Simulation summary

At the PET-MAD-S 1.6 (machine-learned potential) level, orthorhombic MgZn2O3 in Cmc21 shows a volume of 11.8 Å³ per atom.

At the GGA-PBEsol level, ZrTiN2 in P4/mmm shows a volume of 10.7 Å³ per atom.

At the rev-vdW-DF2 level, rhombohedral GeSn2C2 in R3m shows a volume of 17.4 Å³ per atom.

At the SevenNet-0 (machine-learned potential) level, trigonal TiTaNbC3 in P-3m1 (ordered P-3m1 structure with 33% unlike-atom pairs) shows a volume of 11.0 Å³ per atom.

At the GGA-PBE level, TiWMo2Si8 in I-4m2 shows a volume of 13.8 Å³ per atom.

At the PET-MAD-S 1.6 (machine-learned potential) level, monoclinic Ir2PtPdSi4 in Pm ((001) biaxial strain, ε = -1.2%) shows a volume of 14.3 Å³ per atom.

According to PBE+D3(BJ), NbSn2S4Se2 in P3m1 has a volume of 22.0 Å³ per atom.

At the GGA-PBEsol level, half-Heusler TaFeSb shows a volume of 17.0 Å³ per atom.